First-principles data

| Formula | Space group | Functional | Calculated band gap [eV] |
|---|---|---|---|
| CuLuAs2 | P4/nmm, no. 129 | HSE03 | 0.00 |